We ran r²SCAN on Rh4CuAl5 (P4/mmm) and found that its density of states within about 0.2 eV of the Fermi level is 0.226 states/eV per atom.

When monoclinic BaInTaO5 (C2/c, #15) is calculated with HSE, the calculated smallest direct gap is 4.279 eV.

When the tetragonal CsNaPo (100) surface (P4/nmm, #129) (13.4 Å thin film) is calculated with HSEsol, the electron affinity is 2.2 eV.

We ran N12-SX on the monoclinic RbGaP (010) surface (C2/m, #12) (4.0 Å thin film) and found that its calculated smallest direct gap is 1.178 eV.

We ran r2SCAN+D3(BJ)-ATM on the monoclinic InAlTe3 (010) surface (Cc, #9) (19.3 Å thin film) and found that its surface energy is 0.4 J/m².

We ran GGA-PBEsol on monoclinic CaMgAuIn (C2/m, #12) and found that its density of states within about 0.2 eV of the Fermi level is 0.442 states/eV per atom, its shear modulus (Hill average) is 23.84 GPa, its Young's modulus (Hill average) is 62.50 GPa, its Poisson's ratio (Hill average) is 0.311, its longitudinal speed of sound in a polycrystal is 3.598 km/s and its transverse speed of sound in a polycrystal is 1.884 km/s.

We ran MACE-MPA-0 (machine-learned potential) on Sb substituting for Si in Cu2ZnSiSe2Te2 (C2) (1 in 4) and found that its substitution energy is 0.7 eV.

When the rhombohedral BaPtZnIn (11-20) surface (R3m, #160) (9.0 Å thin film) is calculated with vdW-DF3-opt2 (remark: doubtful), the density of states within about 0.2 eV of the Fermi level is 0.615 states/eV per atom.

When Hf2PtS6 (C2/m) is calculated with r2SCAN+D3(BJ), the volume is 21 Å³ per atom.

We ran r²SCAN on a neutral Br interstitial in hexagonal KAs4O6Br (P6/mmm, #191) (36-atom simulation cell) and found that its net spin moment of the cell is 1 μB and its largest spin moment on one atom is 0.392 μB.

When As substituting for Sb in tetragonal ScPd6Sb (P4/mmm, #123) (1/4 substitution) is calculated with GGA-PBEsol, the substitution energy is 0.9 eV.

When F substituting for C in cubic Nb3Al2C (P4132, #213) (1/4 substitution) is calculated with HSE, the substitution energy is -0.1 eV.

When P substituting for S (site 1 of 3) in MoSTe (P3m1) (1 in 12) is calculated with HSE06+D3(BJ), the substitution energy is 1.4 eV.

We ran r2SCAN-L on Al substituting for Si in orthorhombic PtSi2 (Pnnm, #58) (1/16 substitution) and found that its density of states within about 0.4 eV of the Fermi level is 0.357 states/eV per atom.

We ran GGA-PBEsol on Se substituting for S in CsSmS2 (P63/mmc) (25% Se) and found that its lattice constant a is 4.188 Å, its lattice constant c is 15.88 Å, its mean distance from the doped site to its 3 nearest neighbours is 2.903 Å and its change in volume per atom is 2.833 %.

When cubic HfZr3Co4Ni4In4 (P-43m, #215) is calculated with r²SCAN, the volume is 16 Å³ per atom.

When Zn substituting for In in cubic MgAgCuIn (F-43m, #216) (1/8 substitution) is calculated with r²SCAN, the density of states within about 0.4 eV of the Fermi level is 0.213 states/eV per atom.

When Si substituting for In (site 1 of 4) in rhombohedral In4Te2SeS (R3m, #160) (1/16 substitution) is calculated with rVV10, the substitution energy is 1.3 eV.

When monoclinic Rb2K2Ag2AsP (Pm, #6) is calculated with HSE, the calculated band gap is 1.8 eV.

When Au substituting for Ti in cubic Ti6Ir7Al16 (Fm-3m, #225) (1/6 substitution) is calculated with r²SCAN, the substitution energy is -0.2 eV.

When orthorhombic VFe2PdPt5 (Fmm2, #42) is calculated with MACE-MPA-0 (machine-learned potential), the transverse speed of sound in a polycrystal is 2.372 km/s and the elastic Debye temperature is 324.2 K.

When orthorhombic TiMoGe (Pnma, #62) is calculated with r²SCAN, the energy of formation is -0.5 eV per atom.

We ran r²SCAN on the (110) surface of Rh4PtGa5 (P4/mmm) (6.2 Å film) and found that its work function is 4.8 eV.

We ran r²SCAN on B substituting for C (site 2 of 2) in monoclinic Hf5Ga2C3 (C2/m, #12) (1/9 substitution) and found that its lattice constant a is 5.711 Å, its lattice constant b is 3.298 Å, its lattice constant c is 16.71 Å, its mean distance from the doped site to its 6 nearest neighbours is 2.327 Å and its change in volume per atom is 0.907 %.